DFT results

With RPBE, we obtain for the (110) surface of TiGeSi (F222) (8.5 Å film) (remark: doubtful: it includes the strain energy of another functional's geometry) a surface energy of 1.67 J m⁻². Calculations on ordered W0.5Mo0.5C(11-20) surface (P-6m2, No. 187) (5.8 Å slab) with r2SCAN yield a surface energy of 3.74 J m⁻². With PET-OMat-S (machine-learned potential), we obtain for BiInCuZr(100) surface (P4/nmm, No. 129) (4.2 Å slab) a surface energy of 0.56 J m⁻². Calculations on rhombohedral lithium niobate(11-20) surface (R3c, No. 161) (10.4 Å slab) with r2SCAN (remark: doubtful: it includes the strain energy of another functional's geometry) yield a surface energy of 1.21 J m⁻². With r2SCAN, we obtain for H-lanthanum borate(010) surface (7.7 Å slab) (remark: doubtful: it includes the strain energy of another functional's geometry) a surface energy of 1.18 J m⁻². With PET-OMat-S (machine-learned potential), we obtain for ordered W0.5Mo0.5Si2(110) surface (P4/mmm, No. 123) (9.0 Å slab) a surface energy of 2.02 J m⁻². Calculations on Al2Si2O7(001) surface (C2/c, No. 15) (13.2 Å slab) with optB88-vdW (remark: doubtful: it includes the strain energy of another functional's geometry) yield a surface energy of 1.66 J m⁻². Calculations on GaTlPAs(11-20) surface (P3m1, No. 156) (4.1 Å slab) with PET-OMAD-S (machine-learned potential) yield a surface energy of 0.37 J m⁻². Calculations on SnMg2SiN4(100) surface (I-4, No. 82) (11.8 Å slab) with TPSS (remark: doubtful: it includes the strain energy of another functional's geometry) yield a surface energy of 2.82 J m⁻². Calculations on Ga2RuLi(110) surface (Fm-3m, No. 225) (4.3 Å slab) with r2SCAN (remark: doubtful: it includes the strain energy of another functional's geometry) yield a surface energy of 1.00 J m⁻². With PBE, we obtain for In2Sr(10-11) surface (P63/mmc, No. 194) (7.6 Å slab) (remark: doubtful: it includes the strain energy of another functional's geometry) a surface energy of 0.72 J m⁻². With PBEsol, we obtain for the (100) surface of θ-Al2O3 (C2/m) (11.6 Å film) (remark: doubtful: it includes the strain energy of another functional's geometry) a surface energy of 0.77 J m⁻². In experiments on Al2O3 (phase not stated), the mean surface energy is 0.905 J/m² (polycrystal). With SevenNet-0 (machine-learned potential), we obtain for KO3Cl phase II(11-20) surface (R3m, No. 160) (17.1 Å slab) a surface energy of 0.12 J m⁻². With PBEsol, we obtain for the (100) surface of LaMnAs (P4/nmm) (10.0 Å film) a surface energy of 1.09 J m⁻². With PBEsol, we obtain for MoZrN2(11-20) surface (P-6m2, No. 187) (7.3 Å slab) a surface energy of 2.34 J m⁻². Calculations on ordered Zr0.5Ti0.5O2(010) surface (P21212, No. 18) (12.8 Å slab) with PBE+U (remark: doubtful: it includes the strain energy of another functional's geometry) yield a surface energy of 1.11 J m⁻².